Relaxed structures from a DFT study of interstitial O near the interface of Al2O3 on GaN(0001)

They can include metastable forms and reference structures, such as a clean host or a free molecule. Learned potentials proposed many of the starting structures, and made any amorphous part.

A periodic cell (Al104Ga150H8N150O159, charge -1, net moment 1 μB), relaxed in HSE06:
571
Lattice="11.037 11.47 0 -11.92 11.47 0 -0.3313 -0.3754 23.6772" pbc="T T T"
N 0.796 10.068 0.043
N 2.081 15.44 0.027
N 0.336 21.469 0.005
N 2.526 3.993 0.085
N -0.51 4.769 0.139
N -3.605 5.48 0.067
N 4.766 6.251 0.144
N -3.254 13.839 0.122
N 8.323 13.916 0.144
N -4.076 16.924 0.079
N 0.345 1.656 0.19
N -4.524 8.521 0.161
N 6.942 8.567 0.179
N -7.592 9.329 0.168
N 3.904 9.364 0.189
N -5.412 11.592 0.246
N -0.124 13.103 0.196
N 4.298 17.719 0.178
N 1.694 7.047 0.26
N -1.425 7.807 0.308
N -2.335 10.842 0.307
N 9.162 10.87 0.261
N 6.099 11.641 0.251
N 1.231 18.48 0.277
N -1.893 19.273 0.318
N -0.991 16.148 0.471
Ga -8.972 10.587 0.694
Ga 2.546 10.616 0.745
Ga -6.781 12.926 0.659
Ga 4.725 12.943 0.685
Ga -9.756 13.639 0.686
Ga 1.694 13.65 0.695
Ga -4.593 15.18 0.688
Ga 6.934 15.188 0.692
Ga -7.607 15.935 0.747
Ga 3.859 15.924 0.742
Ga -0.976 2.981 0.782
Ga 1.237 5.227 0.811
Ga -1.89 5.978 0.82
Ga -4.93 6.722 0.78
Ga 3.502 7.556 0.8
Ga 0.353 8.334 0.842
Ga -5.839 9.787 0.823
Ga 5.667 9.828 0.845
Ga -0.522 11.291 0.813
Ga 7.879 12.174 0.847
Ga -1.521 14.338 0.786
Ga 0.819 16.681 0.804
Ga -2.374 17.464 0.786
Ga -5.357 18.214 0.761
Ga 3.011 19.021 0.808
Ga -0.125 19.775 0.836
Ga -0.937 22.751 0.752
Ga -2.805 9.038 0.901
Ga 8.692 9.063 0.855
Ga -3.665 12.128 0.884
N -0.968 2.959 2.733
N 4.303 4.483 2.717
N -4.954 6.764 2.741
N 6.526 6.777 2.734
N 3.44 7.553 2.747
N -8.948 10.6 2.687
N 2.536 10.613 2.71
N -6.744 12.892 2.666
N 4.74 12.903 2.672
N -9.807 13.659 2.668
N 1.66 13.654 2.669
N -1.443 14.389 2.743
N -4.534 15.173 2.693
N 6.955 15.184 2.689
N 3.856 15.94 2.709
N -0.964 22.824 2.719
N 1.23 5.252 2.753
N -1.863 5.997 2.769
N 0.356 8.315 2.777
N -2.761 9.062 2.822
N 8.719 9.082 2.801
N -5.843 9.826 2.765
N 5.64 9.851 2.78
N -0.532 11.347 2.752
N -3.647 12.123 2.804
N 7.85 12.149 2.78
N 0.789 16.701 2.757
N -2.323 17.468 2.777
N 2.986 19.011 2.754
N -0.096 19.774 2.785
Ga 0.358 1.67 3.347
Ga -8.498 12.381 3.326
Ga 2.987 12.394 3.344
Ga -6.293 14.666 3.33
Ga 5.196 14.676 3.335
Ga 2.55 3.959 3.358
Ga -0.53 4.733 3.395
Ga -3.638 5.484 3.368
Ga 4.764 6.263 3.356
Ga 1.681 7.03 3.395
Ga -1.417 7.784 3.4
Ga -4.534 8.547 3.411
Ga 6.959 8.558 3.396
Ga -7.628 9.338 3.362
Ga 3.867 9.344 3.373
Ga 0.797 10.094 3.41
Ga -2.307 10.856 3.412
Ga 9.186 10.865 3.385
Ga -5.435 11.629 3.372
Ga 6.071 11.647 3.37
Ga -0.094 13.141 3.369
Ga -3.22 13.924 3.388
Ga 8.292 13.938 3.37
Ga 2.104 15.423 3.37
Ga -0.996 16.194 3.37
Ga -4.089 16.952 3.359
Ga 4.31 17.727 3.354
Ga 1.221 18.493 3.392
Ga -1.874 19.256 3.383
Ga 0.348 21.559 3.387
N 0.348 1.679 5.313
N 2.538 3.971 5.322
N -0.534 4.738 5.349
N -3.63 5.506 5.321
N 4.755 6.281 5.315
N 1.665 7.032 5.346
N 6.963 8.578 5.347
N -7.619 9.341 5.32
N 3.862 9.347 5.327
N 9.185 10.871 5.342
N -5.411 11.635 5.323
N 6.076 11.646 5.322
N -8.501 12.391 5.296
N 2.98 12.395 5.306
N -0.095 13.145 5.327
N -3.189 13.921 5.341
N 8.3 13.931 5.329
N -6.285 14.68 5.297
N 5.2 14.686 5.298
N 2.098 15.435 5.327
N -0.981 16.198 5.336
N -4.08 16.971 5.318
N 4.314 17.746 5.312
N 1.22 18.494 5.345
N -1.863 19.265 5.343
N 0.34 21.563 5.34
N -1.414 7.795 5.351
N -4.516 8.573 5.354
N 0.784 10.093 5.353
N -2.296 10.864 5.358
Ga 4.312 4.49 5.925
Ga 6.529 6.786 5.947
Ga -6.743 12.905 5.945
Ga 4.743 12.909 5.949
Ga 3.871 15.959 5.93
Ga 2.985 19.023 5.948
Ga 2.103 2.187 5.968
Ga -0.966 2.949 5.976
Ga 1.227 5.249 5.989
Ga -1.867 6.011 5.971
Ga -4.953 6.781 5.952
Ga 3.433 7.557 5.955
Ga 0.347 8.309 5.994
Ga -2.736 9.076 5.98
Ga 8.744 9.082 5.966
Ga -5.853 9.854 5.958
Ga 5.634 9.86 5.955
Ga -8.94 10.617 5.967
Ga 2.544 10.618 5.979
Ga -0.531 11.371 6
Ga 10.95 11.373 5.985
Ga -3.64 12.133 5.967
Ga 7.85 12.14 5.958
Ga 1.66 13.657 5.981
Ga -1.417 14.418 5.978
Ga -4.523 15.196 5.952
Ga 6.965 15.196 5.953
Ga 0.776 16.714 5.982
Ga -2.313 17.479 5.954
Ga -0.102 19.779 5.977
N 2.096 2.196 7.933
N -0.959 2.947 7.94
N -4.066 3.735 7.904
N 4.311 4.508 7.872
N -1.871 6.015 7.922
N -4.939 6.808 7.899
N 6.54 6.809 7.894
N -8.052 7.568 7.901
N 3.426 7.571 7.906
N 0.349 8.309 7.949
N -2.714 9.084 7.93
N -5.849 9.876 7.905
N 5.629 9.878 7.906
N -8.947 10.626 7.919
N 2.531 10.625 7.929
N -11.993 11.372 7.945
N -3.629 12.131 7.92
N 7.85 12.136 7.913
N -6.749 12.916 7.894
N 4.73 12.918 7.898
N 1.653 13.664 7.942
N -1.404 14.414 7.941
N -4.51 15.204 7.904
N 3.87 15.977 7.874
N -2.313 17.483 7.91
N -0.094 19.778 7.935
N -3.156 20.557 7.919
N 1.217 5.256 7.963
N -0.515 11.368 7.956
N 0.774 16.722 7.957
Ga -2.74 2.449 8.537
Ga 2.571 3.974 8.543
Ga -6.711 6.295 8.492
Ga 4.77 6.296 8.488
Ga -4.503 8.613 8.514
Ga 6.978 8.613 8.507
Ga -7.618 9.362 8.533
Ga 3.863 9.361 8.544
Ga -3.186 13.918 8.538
Ga -6.289 14.7 8.502
Ga 5.191 14.702 8.505
Ga 2.127 15.446 8.544
Ga 0.35 1.666 8.626
Ga -0.572 4.743 8.58
Ga -3.636 5.524 8.558
Ga 1.679 7.051 8.579
Ga -1.412 7.783 8.588
Ga -10.689 10.078 8.606
Ga 0.791 10.08 8.623
Ga -2.285 10.875 8.58
Ga 9.194 10.876 8.568
Ga -5.413 11.669 8.552
Ga 6.069 11.67 8.551
Ga -8.5 12.398 8.582
Ga 2.98 12.397 8.587
Ga -0.096 13.135 8.63
Ga -1.017 16.213 8.574
Ga -4.077 16.994 8.551
Ga 1.233 18.521 8.566
Ga -1.855 19.252 8.572
N -6.693 6.321 10.418
N 4.786 6.324 10.411
N -4.487 8.676 10.445
N 6.992 8.67 10.439
N -6.288 14.731 10.427
N 5.188 14.731 10.431
N -2.736 2.46 10.475
N 2.601 3.981 10.506
N -3.663 5.538 10.522
N -1.406 7.757 10.542
N -7.624 9.384 10.473
N 3.851 9.38 10.488
N -2.256 10.892 10.527
N 9.219 10.891 10.515
N -5.434 11.728 10.498
N 6.043 11.723 10.501
N -8.521 12.403 10.539
N 2.954 12.399 10.543
N -3.18 13.929 10.476
N 2.159 15.452 10.507
N -1.042 16.217 10.549
N -4.102 17.005 10.514
N -1.847 19.224 10.527
N 0.348 1.644 10.624
N -0.601 4.748 10.556
N 1.701 7.032 10.564
N -10.673 10.022 10.573
N 0.805 10.024 10.593
N -0.099 13.112 10.626
N 1.26 18.503 10.551
Ga -4.086 3.722 11.046
Ga 1.225 5.22 11.009
Ga -4.529 15.194 11.046
Ga 0.781 16.695 11.002
Ga -1.003 2.933 11.145
Ga 4.378 4.561 11.07
Ga -4.962 6.88 11.069
Ga 6.519 6.873 11.065
Ga -7.986 7.597 11.072
Ga 3.496 7.587 11.089
Ga -2.701 9.117 11.088
Ga 8.779 9.113 11.078
Ga -5.848 9.933 11.057
Ga 5.636 9.923 11.053
Ga -1.449 14.406 11.14
Ga 3.935 16.029 11.079
Ga 2.125 2.221 11.209
Ga -8.938 10.62 11.207
Ga 2.541 10.62 11.226
Ga -3.64 12.147 11.169
Ga 7.841 12.145 11.164
Ga -6.773 13.001 11.168
Ga 4.703 12.999 11.166
Ga 1.678 13.691 11.198
Ga -0.101 19.709 11.243
Ga -1.943 6.025 11.272
Ga 0.342 8.239 11.257
Ga -11.986 11.279 11.283
Ga -0.507 11.281 11.303
Ga -2.383 17.496 11.267
H -3.606 12.1 12.707
H 7.873 12.104 12.703
O 1.099 5.05 12.843
O -4.874 7.418 12.827
O 6.611 7.395 12.826
O 0.647 16.53 12.835
O -7.574 7.546 12.869
O 3.899 7.507 12.888
O -2.38 8.993 12.919
O -6.142 10.029 12.871
O 5.348 9.988 12.871
O -7.12 13.436 12.939
O 4.333 13.439 12.931
O -4.603 14.863 12.873
O 6.869 14.852 12.868
O -7.155 16.259 12.914
O 4.309 16.254 12.937
O -2.825 20.449 12.904
O 1.846 2.479 13.05
O 1.381 13.94 13.034
O -1.083 3.022 13.083
O -2.433 6.161 13.135
O -0.23 10.756 13.112
O -8.91 10.859 13.09
O 2.572 10.865 13.121
O -1.532 14.502 13.078
O -2.873 17.615 13.128
O -0.208 19.341 13.149
O -0.681 22.22 13.08
O 0.241 7.879 13.169
Al -3.316 7.703 13.656
Al -6.316 14.803 13.749
Al -3.752 19.163 13.658
Al 0.513 3.606 13.793
Al -6.166 8.422 13.801
Al 5.322 8.371 13.802
Al 5.155 14.785 13.751
Al 0.057 15.097 13.778
Al -2.762 2.922 13.889
Al 4.037 6.074 13.928
Al 0.846 6.4 13.945
Al -7.305 10.928 13.946
Al 4.191 10.865 13.936
Al -3.199 14.417 13.893
Al 3.604 17.588 13.896
Al 0.398 17.877 13.951
Al -0.893 9.242 14.073
Al -1.332 20.71 14.053
Al -10.34 11.167 14.297
Al 1.131 11.176 14.341
Al -9.07 13.905 14.542
Al 2.393 13.88 14.506
O -3.271 12.836 14.739
O 8.21 12.817 14.742
O 2.011 17.69 14.732
O -0.285 5.263 14.833
O 2.436 6.224 14.768
O -4.489 8.65 14.84
O 6.98 8.639 14.839
O -0.726 16.719 14.832
Al -2.134 5.764 14.916
Al -2.576 17.232 14.913
O -6.375 6.897 15.035
O 4.274 9.411 14.973
O -7.192 9.458 14.979
O -6.371 11.986 15.002
O 5.058 11.963 14.999
O 3.683 15.015 15.035
O -7.791 15.105 15.014
O 5.111 6.866 15.051
O -1.824 7.657 15.1
O -2.274 19.115 15.082
O 0.434 0.797 15.195
O -2.506 4.048 15.173
O 0.714 9.653 15.241
O -2.024 10.288 15.223
O 9.44 10.281 15.183
O -8.856 12.244 15.212
O -5.261 14.497 15.231
O 6.227 14.459 15.21
O -2.943 15.522 15.195
O 0.271 21.111 15.184
O -0.049 12.262 15.252
O 2.552 12.262 15.273
O 0.904 14.63 15.328
O 1.358 3.166 15.359
Al -1.809 12.02 15.413
Al 9.712 12.002 15.367
Al -4.889 12.69 15.584
Al 6.57 12.65 15.572
O -3.946 5.965 15.659
O -4.37 17.444 15.669
Al -3.5 9.661 15.931
Al 7.973 9.665 15.923
Al -4.964 7.349 16.104
Al 6.521 7.348 16.126
Al -4.019 4.243 16.278
Al -4.458 15.738 16.317
Al 2.43 6.514 16.52
O -4.192 11.126 16.538
O 7.246 11.114 16.531
Al 4.042 12.34 16.511
Al -7.397 12.351 16.498
Al 2.003 18.028 16.475
Al -0.152 5.098 16.635
Al 0.137 13.532 16.603
Al -0.566 16.634 16.641
Al 0.633 2.002 16.653
Al -7.378 9.204 16.676
Al 4.079 9.167 16.662
O -1.153 1.502 16.818
O 2.584 8.245 16.85
O -8.863 8.269 16.814
O -1.644 13.08 16.831
Al 3.866 15.426 16.753
Al -7.54 15.465 16.759
O 0.305 18.111 16.766
O 0.753 6.53 16.899
Al 0.979 9.122 16.894
Al 0.527 20.607 16.851
O -1.741 5.86 16.955
Al -1.849 7.64 17.016
O -2.155 17.358 16.988
Al -2.274 19.145 16.998
O -3.495 8.302 17.072
O 7.979 8.299 17.061
O -5.733 12.947 17.198
O 5.698 12.918 17.183
O -6.124 8.061 17.328
O 5.328 8.06 17.344
O -8.086 13.865 17.279
O 3.258 5.257 17.426
O -0.706 8.933 17.44
O -7.407 10.804 17.446
O 3.966 10.765 17.441
O 3.366 13.839 17.4
O -5.974 16.023 17.422
O 5.467 15.988 17.358
O 2.768 16.723 17.381
O -1.181 20.471 17.369
O -0.002 3.59 17.501
O -0.301 15.156 17.528
O -2.976 3.868 17.762
O -3.4 15.378 17.79
Al -1.92 2.504 18.017
Al -4.789 11.819 18.058
Al 6.714 11.857 18.059
Al -2.474 13.967 18.085
O -10.405 12.939 18.163
O -9.847 9.981 18.331
O 0.817 12.999 18.277
O 1.54 9.907 18.474
Al -2.394 5.389 18.698
O 8.037 12.717 18.734
Al -2.842 16.974 18.717
O -3.452 12.644 18.773
O -1.764 7.249 19.004
Al -6.385 7.684 19.041
Al -8.627 13.804 18.968
O -2.175 18.797 19.007
Al 5.079 7.701 19.068
Al -1.207 9.31 19.126
Al -1.693 20.856 19.081
O -5.539 10.778 19.247
O 5.875 10.861 19.241
Al -10.413 11.462 19.216
Al 1.074 11.479 19.249
Al 3.156 13.846 19.174
Al 0.181 14.539 19.186
Al 5.519 16.14 19.176
O -1.115 22.573 19.197
O 2.147 3.717 19.344
O -7.682 8.856 19.332
O 8.622 10.207 19.309
Al 4.076 10.659 19.337
O -0.652 11.05 19.349
Al -5.981 16.141 19.304
Al 0.328 3.482 19.375
O -0.751 4.989 19.431
Al 2.953 5.338 19.398
O -6.803 6.003 19.391
O 3.735 8.83 19.399
O -2.797 10.113 19.351
Al -7.356 10.695 19.363
O 1.894 15.139 19.372
Al 2.487 16.862 19.35
O 1.273 18.186 19.35
O -0.942 2.256 19.499
O 4.667 6.04 19.467
O 1.689 6.665 19.47
Al -9.479 8.557 19.532
O -1.436 13.783 19.536
Al 1.946 8.468 19.649
O -8.469 12.105 19.579
O 2.928 12.083 19.553
O -1.263 16.55 19.595
O -3.907 5.224 19.723
Al -2.104 11.96 19.708
Al 9.401 12.018 19.668
O 4.604 14.718 19.739
O -7.103 14.753 19.675
O -4.328 16.772 19.712
Al -0.178 6.678 19.82
O -0.233 20.159 19.823
O -4.963 8.07 19.93
O 6.472 8.184 19.931
Al -4.357 9.666 19.875
Al 7.082 9.769 19.896
Al -0.55 18.311 19.874
O 0.125 8.523 20.078
O -10.33 11.156 21.057
Al -1.585 15.535 21.071
O 1.141 11.204 21.151
O 0.118 14.901 21.169
O 0.55 3.645 21.305
O 3.084 5.128 21.313
O -7.49 10.608 21.306
O 3.958 10.627 21.309
O -3.223 14.861 21.314
O 2.597 16.629 21.288
O -9.377 8.634 21.35
O -2.655 12.003 21.42
O 8.899 12.113 21.411
O -5.451 13.175 21.441
O 6.338 13.543 21.433
O 2.043 8.667 21.468
O -8.55 13.744 21.547
O 3.018 13.756 21.471
Al -6.719 14.349 21.545
O -6.028 16.174 21.487
O -2.496 3.862 21.607
O -0.68 6.315 21.561
O -4.234 9.709 21.644
Al -8.794 11.889 21.631
Al 4.887 14.435 21.637
O 5.383 16.272 21.59
O -0.54 18.673 21.633
O -1.965 20.725 21.611
Al -3.857 5.124 21.684
O -3.445 6.906 21.747
O -6.644 7.634 21.73
O 4.829 7.647 21.746
O 7.181 9.848 21.656
Al 2.731 11.923 21.7
Al -4.095 16.613 21.712
Al -0.079 20.638 21.694
O -1.439 9.231 21.755
Al 0.483 9.587 21.774
Al 1.781 15.111 21.797
O -3.991 18.484 21.763
Al 2.246 3.645 21.869
Al -0.852 4.516 21.934
Al 4.564 5.862 21.945
Al -4.851 8.035 21.894
Al 6.618 8.133 21.906
Al -3.818 13.35 21.913
Al 7.957 13.595 21.937
Al -7.822 9 21.987
Al 3.67 9 22.012
O -2.239 16.884 22.012
Al 4.025 17.371 21.997
Al 8.784 10.453 22.107
Al -2.238 18.722 22.138
Al -1.839 7.501 22.162
Al -2.719 10.406 22.17
H -0.005 1.256 22.847
H 1.355 6.691 22.919
H -5.715 11.223 22.902
H 5.822 11.224 22.911
H -0.48 12.712 22.855
H 0.786 18.153 22.936
N -8.841 11.951 23.637
N 2.65 11.983 23.653
N -6.682 14.318 23.673
N 4.826 14.329 23.672
